* intermetallic YbAgIn₂ [Cmcm, orthorhombic]: r2SCAN GH 31.49 GPa, VRH-averaged elastic modulus E 80.50 GPa, Poisson's ratio νH in the Hill approximation 0.278, longitudinal acoustic velocity (polycrystalline average) 3.373 km/s, transverse elastic wave velocity in the polycrystal 1.870 km/s, elastic Debye temperature θD 216.4 K
* Ni3Fe [P4/nmm], (100) surface, 4.9 Å film: SOGGA density of states N(E) averaged over approximately EF ± 0.2 eV 1.763 states/eV per atom, degree of spin polarisation around EF -78.81 %, maximum local spin moment 2.848 μ_B
* Mg₆SSe₅ [C2/m, monoclinic]: GAM (remark: without LO-TO splitting) ω_max(Γ) 310 cm⁻¹
* bismuth rhodium bromide (BiRhBr₆) [C2, monoclinic], nanosheet, 1-layer: rVV10 (remark: doubtful) orientationally averaged effective hole mass (harmonic average) 4.198 m_0